Calculations on the 2nd intermediate in Zr-O cleavage with H2PO4⁻(aq) as the etching species and the Zr(OH)3-OZr(OH)3 cluster standing in for ZrO2 (3 further explicit waters, etchant at 1 mol/L, a path on which the metal first binds the new group; at this point: with the bond whole and a new group other than water on the metal) with B3LYP-D4/C-PCM yield a d(Zr–O) for the bond to the leaving group of 2.448 Å.

With B3LYP-D4/C-PCM, we obtain for the first transition state in the aqueous cleavage of the Zr-O bond of ZrF3-OZr(OH)3 (a cluster model of ZrO2) by HF with H3O⁺ (3 further explicit waters, etchant at 1 mol/L, its parts already together, a path on which the metal first binds the new group; at this point: Zr-F forms and H transfer) a d(Zr–O) for the bond to the leaving group of 2.130 Å, a modulus of the imaginary frequency ωi of 83 cm^-1, a d(Zr–F) of the forming bond of 2.932 Å and a ∠(incoming group···central atom–leaving group) of 69 degrees.

With B3LYP-D4/C-PCM, we obtain for the third transition state in the aqueous cleavage of the Zr-O bond of Zr(OH)3-OZr(OH)3 (a cluster model of ZrO2) by HF2⁻ (1 further explicit water, etchant at 1 mol/L, a path on which the metal first binds the new group; at this point: H transfer) a d(Zr–O) for the bond to the leaving group of 2.251 Å and a modulus of the imaginary frequency ωi of 1204 cm^-1.

Calculations on the third intermediate in the aqueous cleavage of the Zr-O bond of Zr(OSiH3)2(OH)-OSiH3 (a cluster model of a silicate of Zr) by HF2⁻ (3 further explicit waters, etchant at 1 mol/L, a path on which the metal first binds the new group; at this point: with the bond whole and a new group other than water on the metal) with B3LYP-D4/C-PCM yield a d(Zr–O) for the bond to the leaving group of 2.327 Å.

Calculations on the fourth intermediate in the aqueous cleavage of the Zr-O bond of Zr(OH)3-OZr(OH)3 (a cluster model of ZrO2) by two HF (3 further explicit waters, etchant at 1 mol/L, its parts already together, a path on which the metal first binds the new group; at this point: with the bond whole and a new group other than water on the metal) with B3LYP-D4/C-PCM yield a d(Zr–O) for the bond to the leaving group of 2.502 Å.

Calculations on the second transition state in the aqueous cleavage of the Zr-O bond of Zr(OSiH3)2(OH)-OSiH3 (a cluster model of a silicate of Zr) by H2O2 (keeping its O-O bond) (3 further explicit waters, etchant at 1 mol/L, a path on which the metal first binds the new group; at this point: 2 H transfers) with B3LYP-D4/C-PCM yield a d(Zr–O) for the bond to the leaving group of 2.028 Å and a modulus of the imaginary frequency ωi of 487 cm^-1.